Calculated properties

With GGA-PBEsol, we obtain for the (111) surface of Ti3Te (Pm-3m) (14.1 Å film) a density of electronic states g(E) within roughly 0.2 eV on either side of the Fermi level of 1.210 states/eV per atom.
With r²SCAN+D3(BJ), we obtain for LaTlI (P-3m1) an electron band mass of 0.78 m_e.
Calculations on the (100) surface of LaCo2Ga5 (Immm) (6.0 Å film) with BEEF-vdW (remark: doubtful: it includes the strain energy of another functional's geometry) yield a surface energy per unit area of 1.2 J m⁻².
Calculations on a slab model of the (100) surface of HfRhPtIn (~8 Å thick, outermost In replaced by Ga) with GGA-PBEsol yield an E_vac − EF of 4.4 eV.